purple plague (Al2Au) [Fm-3m], (111) surface, 10.4 Å film by EAM (force field) -> surface formation energy 0.71 J m-2
(100) orthorhombic intermetallic Ni3Pd surface [#59], 4.2 Å thick film by SevenNet-l3i5 (machine-learned potential) -> surface formation energy 1.44 J m-2
(101) tetragonal intermetallic BeTa2 surface [#140], 3.8 Å thick film by MACE-MPA-0 (machine-learned potential) -> surface formation energy 2.58 J m-2
(001) lacunar spinel Ta4GaSe8 surface, 5.2 Å thick film by r²SCAN (remark: doubtful: it includes the strain energy of another functional's geometry) -> surface formation energy 0.35 J m-2